First-principles data

crystal & space group & theory & remark & mixing energy relative to LuB$_{2}$ and HfB$_{2}$ in the P6/mmm structure [meV atom⁻¹] \\
\hline
LuHf2B6 & R-3m & PBE & doubtful: it includes the strain energy of another functional's geometry & -14.61 \\